Formula	Symmetry	Case	Functional	Result	observed
Zr3Te4S2	P3m1	-	rev-vdW-DF2	ρ 5.69 g/cm3; E$_{hull}$ (compound itself excluded from the hull) 27 meV atom⁻¹; DOS at E$_F$ 0.21 per eV per atom	-
orthorhombic Ti$_3$C	No. 71	-	DFT-r2SCAN	ρ 4.42 g/cm3; E$_{hull}$ (compound itself excluded from the hull) 80 meV atom⁻¹; atomisation energy per atom 5.90 eV per atom; DOS at E$_F$ 0.90 per eV per atom	-
CrPSe3	C2/m	-	r2SCAN+rVV10	ρ 4.82 g/cm3; E$_{hull}$ (compound itself excluded from the hull) 22 meV atom⁻¹; atomisation energy per atom 3.53 eV per atom	-
orthorhombic Tl$_2$SnO$_3$	No. 62	-	DFT-r2SCAN	ρ 7.27 g/cm3; E$_{hull}$ (compound itself excluded from the hull) 73 meV atom⁻¹; atomisation energy per atom 3.88 eV per atom	-
orthorhombic Ba$_2$GeSe	No. 63	-	DFT-r2SCAN	ρ 4.97 g/cm3; E$_{hull}$ (compound itself excluded from the hull) 37 meV atom⁻¹; atomisation energy per atom 4.14 eV per atom; DOS at E$_F$ 0.21 per eV per atom	-
triclinic K$_2$Mg$_3$Ge$_5$O$_{14}$	No. 2	nonmagnetic calculation	r2SCAN+U	ρ 3.95 g/cm3	-
Bi2WO6	C2/m	-	DFT-r2SCAN	ρ 9.31 g/cm3; E$_{hull}$ (compound itself excluded from the hull) 22 meV atom⁻¹; atomisation energy per atom 5.11 eV per atom	Bi2WO6 (Pca21): density 9.5 g/cm³
La4B2N5	C2/m	-	optB86b-vdW	ρ 6.61 g/cm3; E$_{hull}$ (compound itself excluded from the hull) -2 meV atom⁻¹; DOS at E$_F$ 0.13 per eV per atom	-
Rb2NaCuF6	Fm-3m	-	r2SCAN+U	ρ 4.23 g/cm3; E$_{hull}$ (compound itself excluded from the hull) -56 meV atom⁻¹	-
orthorhombic YGe$_3$	No. 63	-	DFT-r2SCAN	ρ 6.16 g/cm3; E$_{hull}$ (compound itself excluded from the hull) 43 meV atom⁻¹; atomisation energy per atom 4.41 eV per atom; DOS at E$_F$ 0.30 per eV per atom	-
Sm2Mn2Fe15	R-3m	-	DFT-r2SCAN	ρ 7.68 g/cm3; E$_{hull}$ (compound itself excluded from the hull) 63 meV atom⁻¹; DOS at E$_F$ 0.80 per eV per atom	-
hexagonal ScMgIn	No. 189	-	r2SCAN+rVV10	ρ 4.51 g/cm3; E$_{hull}$ (compound itself excluded from the hull) 23 meV atom⁻¹; atomisation energy per atom 3.26 eV per atom; DOS at E$_F$ 0.17 per eV per atom	-
trigonal BaInGeH	No. 156	-	DFT-r2SCAN	ρ 5.65 g/cm3; E$_{hull}$ (compound itself excluded from the hull) -31 meV atom⁻¹; atomisation energy per atom 3.24 eV per atom	-
monoclinic Ca$_2$Al$_3$Ge	No. 8	-	r2SCAN+rVV10	ρ 2.96 g/cm3; E$_{hull}$ (compound itself excluded from the hull) 78 meV atom⁻¹; atomisation energy per atom 3.68 eV per atom; DOS at E$_F$ 0.39 per eV per atom	-
orthorhombic Cu$_2$Se$_3$	No. 51	-	DFT-r2SCAN	ρ 6.06 g/cm3; E$_{hull}$ (compound itself excluded from the hull) 64 meV atom⁻¹; atomisation energy per atom 3.17 eV per atom; DOS at E$_F$ 0.66 per eV per atom	-
magnesium metasilicate post-perovskite	-	-	DFT-r2SCAN	ρ 4.10 g/cm3; E$_{hull}$ (compound itself excluded from the hull) 246 meV atom⁻¹; atomisation energy per atom 5.80 eV per atom	MgSiO3 (enstatite, orthorhombic, Pbca): density 3.21 g/cm³